Calculated properties

r²SCAN predicts that Hf₆PdSe₂ [P6̄2m] has a DOS at the Fermi level (SOC included) of 0.48 per eV per atom.